Computed values

| Crystal | Case | Method | EA [eV] |
|---|---|---|---|
| (110)-oriented c-BP surface | 9.6 Å thick film | LDA | 5.37 |